Calculated properties

At the r²SCAN+rVV10 level, orthorhombic AsOBr (Pbcm, #57) shows a total magnetic moment per atom of 0.0 μ_B/atom.
At the r²SCAN level, orthorhombic zirconium disilicide (Fddd, #70) shows a total magnetic moment per atom of 0.0 μ_B/atom.
According to r²SCAN+rVV10, rhombohedral BaSrTh₂N₄ (R3̄m, #166) has a total magnetic moment per atom of 0.0 μ_B/atom.
At the r²SCAN+D4 level, orthorhombic SiNF (Pca2₁, #29) shows a total magnetic moment per atom of 0.0 μ_B/atom.
At the r²SCAN level, wurtzite-stannite Cu2HgGeS4 (Pmn21) shows a total magnetic moment per atom of 0.0 μ_B/atom.
At the r²SCAN+rVV10 level, Ti7C4O4 (P-3m1) shows a total magnetic moment per atom of 0.0 μ_B/atom.
According to r²SCAN, triclinic NaIn(OH)₄ (P1, #1) has a total magnetic moment per atom of 0.0 μ_B/atom.
At the r²SCAN+D4 level, As2SO6 (P21212) shows a total magnetic moment per atom of 0.0 μ_B/atom.
At the GGA-PBEsol level, hexagonal ScCuCd (P6̄2m, #189) shows a total magnetic moment per atom of 0.0 μ_B/atom.
At the r²SCAN level, tetragonal TaMo₂C (I4/mmm, #139) shows a total magnetic moment per atom of 0.0 μ_B/atom.
At the r²SCAN+rVV10 level, monoclinic Hg₂InSe₃I (P2₁, #4) shows a total magnetic moment per atom of 0.0 μ_B/atom.
At the r²SCAN level, tetragonal TiGa₂Ge (I4/mmm, #139) shows a total magnetic moment per atom of 0.0 μ_B/atom.
At the r²SCAN+rVV10 level, rhombohedral Ge₂TeSe (R3̄m, #166) shows a total magnetic moment per atom of 0.0 μ_B/atom.
According to r²SCAN, tetragonal CaHg₂F₄ (I4/mmm, #139) has a total magnetic moment per atom of 0.0 μ_B/atom.
At the r²SCAN level, MnPu2N3 (Immm) shows a total magnetic moment per atom of 1.0 μ_B/atom.
According to r²SCAN, orthorhombic CoSbTe (Pmn2₁, #31) has a total magnetic moment per atom of 0.0 μ_B/atom.
According to r²SCAN+rVV10, monoclinic TeCl (C2/m, #12) has a total magnetic moment per atom of 0.0 μ_B/atom.
According to r²SCAN+D4, ZrGe2TeF6 (Amm2) has a total magnetic moment per atom of 0.0 μ_B/atom.
At the r²SCAN level, monoclinic ScRh₃B₂ (C2/c, #15) shows a total magnetic moment per atom of 0.0 μ_B/atom.
According to r²SCAN, NaTl2GaF6 (P21) has a total magnetic moment per atom of 0.0 μ_B/atom.
According to GGA-PBEsol, orthorhombic PtCuIn₃Sn (Pmm2, #25) has a total magnetic moment per atom of 0.0 μ_B/atom.
According to r²SCAN, cubic Nb₂TcOs (Fm3̄m, #225) has a total magnetic moment per atom of 0.0 μ_B/atom.
According to r²SCAN, rhombohedral Th₆SiP₇ (R3, #146) has a total magnetic moment per atom of 0.0 μ_B/atom.
According to r²SCAN+rVV10, monoclinic SrSnSe₂ (C2/c, #15) has a total magnetic moment per atom of 0.0 μ_B/atom.